* 4H-silicon carbide (P63mc), defect pair of a N interstitial defect and the C self-interstitial, lowest-energy configuration for each charge state: DD-r2SCAN (remark: not checked against measurements) relaxation volume (charge -1, Fermi level at the valence band top) 19.7 Å³, relaxation volume (charge -1, Fermi level at the conduction band bottom) 19.2 Å³, slope of the formation energy with tensile biaxial strain in the (001) plane (charge -1, Fermi level at the valence band top) -561 meV/%, slope of the formation energy with tensile strain under uniaxial stress along [100] (charge -1, Fermi level at the valence band top, minimum over orientations) -429 meV/%, slope of the formation energy with tensile strain under uniaxial stress along [100] (charge -1, Fermi level at the valence band top, maximum over orientations) -94 meV/%
* monoclinic ZrO2 (P21/c), Al on Zr's site next to C on O's site, in its lowest form at each charge: hybrid DFT (HSE06) (remark: not checked against measurements) relaxation volume (charge +3, Fermi level at the valence band top) 4.3 Å³, relaxation volume (charge +3, Fermi level at the conduction band bottom) 2.6 Å³, slope of the formation energy with tensile biaxial strain in the (001) plane (charge +3, Fermi level at the valence band top) -50 meV/%, slope of the formation energy with tensile strain under uniaxial stress along [100] (charge +3, Fermi level at the valence band top) -4 meV/%
* wurtzite AlN (P63mc), Ca on Al's site next to Si on Al's site, in its lowest form at each charge: DFT (r2SCAN) (remark: the spin is unsure; the pair may not be bound; not checked against measurements) relaxation volume (charge +2, Fermi level at the valence band top) 9.3 Å³, relaxation volume (charge +2, Fermi level at the conduction band bottom) 22.8 Å³, slope of the formation energy with tensile biaxial strain in the (001) plane (charge +2, Fermi level at the valence band top) -26 meV/%, slope of the formation energy with tensile strain under uniaxial stress along [100] (charge +2, Fermi level at the valence band top, minimum over orientations) -33 meV/%, slope of the formation energy with tensile strain under uniaxial stress along [100] (charge +2, Fermi level at the valence band top, maximum over orientations) 5 meV/%
* TiSi2 (titanium disilicide) (Fddd), P interstitial defect, minimum-energy configuration, P_Si plus kicked-out Si, P coordination 5 Ti + 9 Si, off-lattice host Si: DFT (r2SCAN) (remark: rough, from a coarse k-mesh) relaxation volume 16.2 Å³
* rhombohedral lanthanum aluminate, Ca on the La site, lowest-energy configuration for each charge state: DFT (r2SCAN) (remark: rough, as the host's stress is far from linear; not checked against measurements) relaxation volume (charge -1, Fermi level at the valence band top) -2.2 Å³, relaxation volume (charge -1, Fermi level at the conduction band bottom) -1.2 Å³, slope of the formation energy with tensile biaxial strain in the (001) plane (charge -1, Fermi level at the valence band top) 47 meV/%, slope of the formation energy with tensile strain under uniaxial stress along [100] (charge -1, Fermi level at the valence band top) 11 meV/%
* zinc-blende aluminum arsenide, S interstitial defect, minimum-energy geometry along the jump path: DFT-PBEsol (remark: not checked against measurements) relaxation volume (charge 0) 18.7 Å³
* diamond cubic Si (Fd-3m), Te on Si's site next to Zn on Si's site, in its lowest form at each charge: hybrid DFT (HSE06) relaxation volume (charge 0) 14.2 Å³, slope of the formation energy with tensile biaxial strain in the (001) plane (charge 0) -110 meV/%, slope of the formation energy with tensile strain under uniaxial stress along [110] (charge 0, minimum over orientations) -57 meV/%, slope of the formation energy with tensile strain under uniaxial stress along [110] (charge 0, maximum over orientations) -45 meV/%
* BN (boron nitride) (F-43m), defect pair of a B vacancy and Fe on the B site, minimum-energy geometry along the jump path: DFT-PBEsol (remark: not checked against measurements) relaxation volume (charge -3, Fermi level at the valence band top) 9.6 Å³, relaxation volume (charge -3, Fermi level at the conduction band bottom) 8.3 Å³
* quartz (silica) (P3221), defect pair of S on the O site and S on the O site, lowest-energy configuration for each charge state: hybrid DFT (HSE06) (remark: not checked against measurements) relaxation volume (charge 0) 38.8 Å³, slope of the formation energy with tensile biaxial strain in the (001) plane (charge 0) -145 meV/%, slope of the formation energy with tensile strain under uniaxial stress along [100] (charge 0, minimum over orientations) -89 meV/%, slope of the formation energy with tensile strain under uniaxial stress along [100] (charge 0, maximum over orientations) -42 meV/%
* hexagonal gallium nitride, defect pair of Mg on the Ga site and Ca on the Ga site, lowest-energy configuration for each charge state: DFT (r2SCAN) (remark: not checked against measurements) relaxation volume (charge 0) 13.5 Å³, slope of the formation energy with tensile biaxial strain in the (001) plane (charge 0) -296 meV/%, slope of the formation energy with tensile strain under uniaxial stress along [100] (charge 0, minimum over orientations) -114 meV/%, slope of the formation energy with tensile strain under uniaxial stress along [100] (charge 0, maximum over orientations) -71 meV/%
* α-calcium fluoride, defect pair of a F vacancy and O on the F site, lowest-energy configuration for each charge state: DFT (r2SCAN) (remark: not checked against measurements) relaxation volume (charge +1, Fermi level at the valence band top) 2.8 Å³, relaxation volume (charge +1, Fermi level at the conduction band bottom) 13.6 Å³
* zinc-blende ZnSe (F-43m), Ag on Zn's site, in its lowest form at each charge: DFT (r2SCAN) (remark: not checked against measurements) relaxation volume (charge -1, Fermi level at the valence band top) 6.9 Å³, relaxation volume (charge -1, Fermi level at the conduction band bottom) -3.6 Å³, slope of the formation energy with tensile biaxial strain in the (001) plane (charge -1, Fermi level at the valence band top) -23 meV/%, slope of the formation energy with tensile strain under uniaxial stress along [110] (charge -1, Fermi level at the valence band top) -12 meV/%
* ZrSiO4 (I41/amd), interstitial F, in the lowest form on its migration path: DFT (r2SCAN) (remark: a rival form or path lies close; not checked against measurements) relaxation volume (charge +1, Fermi level at the valence band top) 8.1 Å³, relaxation volume (charge +1, Fermi level at the conduction band bottom) 12.6 Å³
* corundum (alumina), defect pair of a Cu interstitial defect and Mg on the Al site, lowest-energy configuration for each charge state: DD-r2SCAN (remark: not checked against measurements) relaxation volume (charge +1, Fermi level at the valence band top) 13.1 Å³, relaxation volume (charge +1, Fermi level at the conduction band bottom) 21.2 Å³
* theta-tantalum nitride (P-6m2), He interstitial defect, minimum-energy geometry along the jump path: DFT-PBEsol (remark: not checked against measurements) relaxation volume 4.5 Å³
* cubic indium phosphide (F-43m), Ir on the In site, lowest-energy configuration for each charge state: DD-r2SCAN relaxation volume (charge +1, Fermi level at the valence band top) -14.9 Å³, relaxation volume (charge +1, Fermi level at the conduction band bottom) -0.8 Å³, slope of the formation energy with tensile biaxial strain in the (001) plane (charge +1, Fermi level at the valence band top, minimum over orientations) 25 meV/%, slope of the formation energy with tensile biaxial strain in the (001) plane (charge +1, Fermi level at the valence band top, maximum over orientations) 77 meV/%, slope of the formation energy with tensile strain under uniaxial stress along [110] (charge +1, Fermi level at the valence band top, minimum over orientations) -16 meV/%, slope of the formation energy with tensile strain under uniaxial stress along [110] (charge +1, Fermi level at the valence band top, maximum over orientations) 41 meV/%
* HfZrO4 (Pc), N on O's site next to Ti on Hf's site, an ordered alloy, in its lowest form at each charge: DFT (r2SCAN) (remark: not checked against measurements) relaxation volume (charge -1, Fermi level at the valence band top) -1.1 Å³, relaxation volume (charge -1, Fermi level at the conduction band bottom) -3.2 Å³, slope of the formation energy with tensile biaxial strain in the (001) plane (charge -1, Fermi level at the valence band top) 39 meV/%, slope of the formation energy with tensile strain under uniaxial stress along [100] (charge -1, Fermi level at the valence band top) 23 meV/%
* germanium-I, vanadium interstitial defect, lowest-energy configuration for each charge state: DFT (r2SCAN) relaxation volume (charge +2, Fermi level at the valence band top) 14.4 Å³, relaxation volume (charge +2, Fermi level at the conduction band bottom) 29.3 Å³, slope of the formation energy with tensile biaxial strain in the (001) plane (charge +2, Fermi level at the valence band top) -84 meV/%, slope of the formation energy with tensile strain under uniaxial stress along [110] (charge +2, Fermi level at the valence band top) -41 meV/%
* monoclinic HfO2 (P21/c), C on O's site next to S on O's site, in its lowest form at each charge: DD-r2SCAN (remark: not checked against measurements) relaxation volume (charge +1, Fermi level at the valence band top) 5.0 Å³, relaxation volume (charge +1, Fermi level at the conduction band bottom) 6.3 Å³
* hafnon (hafnium silicate), defect pair of N on the O site and F on the O site, lowest-energy configuration for each charge state: DFT (r2SCAN) (remark: not checked against measurements) relaxation volume (charge 0) 3.0 Å³, slope of the formation energy with tensile biaxial strain in the (001) plane (charge 0) -47 meV/%, slope of the formation energy with tensile strain under uniaxial stress along [100] (charge 0, minimum over orientations) -49 meV/%, slope of the formation energy with tensile strain under uniaxial stress along [100] (charge 0, maximum over orientations) 4 meV/%
* cubic scandium oxide, defect pair of Mg on the Sc site and Mg on the Sc site, lowest-energy configuration for each charge state: DFT (r2SCAN) (remark: the pair may not be bound; not checked against measurements) relaxation volume (charge -2, Fermi level at the valence band top) -0.9 Å³, relaxation volume (charge -2, Fermi level at the conduction band bottom) -3.6 Å³, slope of the formation energy with tensile biaxial strain in the (001) plane (charge -2, Fermi level at the valence band top, minimum over orientations) 8 meV/%, slope of the formation energy with tensile biaxial strain in the (001) plane (charge -2, Fermi level at the valence band top, maximum over orientations) 16 meV/%, slope of the formation energy with tensile strain under uniaxial stress along [110] (charge -2, Fermi level at the valence band top, minimum over orientations) -2 meV/%, slope of the formation energy with tensile strain under uniaxial stress along [110] (charge -2, Fermi level at the valence band top, maximum over orientations) 13 meV/%
* zinc-blende gallium phosphide, vanadium interstitial defect, minimum-energy geometry along the jump path: DFT-PBEsol (remark: not checked against measurements) relaxation volume (charge 0) 7.1 Å³
* β-silicon nitride, defect pair of P on the Si site and Mg on the Si site, lowest-energy configuration for each charge state: DFT (r2SCAN) (remark: not checked against measurements) relaxation volume (charge -1, Fermi level at the valence band top) 6.4 Å³, relaxation volume (charge -1, Fermi level at the conduction band bottom) 4.1 Å³, slope of the formation energy with tensile biaxial strain in the (001) plane (charge -1, Fermi level at the valence band top) -112 meV/%, slope of the formation energy with tensile strain under uniaxial stress along [100] (charge -1, Fermi level at the valence band top, minimum over orientations) -57 meV/%, slope of the formation energy with tensile strain under uniaxial stress along [100] (charge -1, Fermi level at the valence band top, maximum over orientations) -12 meV/%
* C (carbon) (Fd-3m), defect pair of a substitutional S impurity and a substitutional B impurity, lowest-energy configuration for each charge state: DFT (r2SCAN) relaxation volume (charge 0) 9.6 Å³, slope of the formation energy with tensile biaxial strain in the (001) plane (charge 0, minimum over orientations) -558 meV/%, slope of the formation energy with tensile biaxial strain in the (001) plane (charge 0, maximum over orientations) -448 meV/%, slope of the formation energy with tensile strain under uniaxial stress along [110] (charge 0, minimum over orientations) -303 meV/%, slope of the formation energy with tensile strain under uniaxial stress along [110] (charge 0, maximum over orientations) -218 meV/%